First-principles data

At the SevenNet-0 (machine-learned potential) level, NbNi2Ga [P4/mmm] shows a cell volume per atom of 13.2 A^3/atom.
At the r2SCAN level, Cs2KInBrCl3 [Pm] shows a cell volume per atom of 38.3 A^3/atom.
At the r2SCAN level, ZnHfN<sub>2</sub> [I-42d] (+0.8% (001) biaxial strain) shows a cell volume per atom of 13.5 A^3/atom.
According to r²SCAN+rVV10, BaNi3 [R-3m] has a cell volume per atom of 18.9 A^3/atom.
According to PET-OMat-S (machine-learned potential), HfPdNi<sub>2</sub>Ge<sub>2</sub> [P4mm] (+2% (001) biaxial strain) has a cell volume per atom of 15.2 A^3/atom.
According to r²SCAN+D3(BJ), SrCaAlTaO<sub>6</sub> [F-43m] has a cell volume per atom of 11.4 A^3/atom.
At the SCAN+rVV10 level, YAgS<sub>2</sub> [P3m1] shows a cell volume per atom of 22.9 A^3/atom.
At the HSE06 level, MnCr2CuN [P4/mmm] shows a cell volume per atom of 13.3 A^3/atom.
At the PET-OMAD-S (machine-learned potential) level, Y<sub>4</sub>Te<sub>3</sub> [R-3m] shows a cell volume per atom of 29.3 A^3/atom.
According to HSE06, NiCoO<sub>2</sub> [R-3m] has a cell volume per atom of 9.4 A^3/atom.
At the PBEsol level, SrCaTe<sub>2</sub> [R-3m] shows a cell volume per atom of 33.6 A^3/atom.
At the optB88-vdW level, GeIBr2 [C2/m] (at 6 GPa) shows a cell volume per atom of 29.0 A^3/atom.